InGaZnO4 (amorphous, low density, 4.75 g/cm³), Zn atom (bonded to 4 O at 1.92 to 2.05 Å), defect-free, melt-quenched sample 6; HSE06 on r²SCAN geometries (remark: such values missed their lab check; a learned potential made the glass); C_Q(⁶⁷Zn) 21.4 MHz